DFT-PBE gives TaNbAsP [Imm2] a lattice constant a of 3.374 Å, a lattice constant b of 3.434 Å, a lattice constant c of 11.58 Å, a density of 9.398 g/cm³, a mean distance to the nearest neighbour of 2.562 Å and a shortest distance between two atoms of 2.533 Å.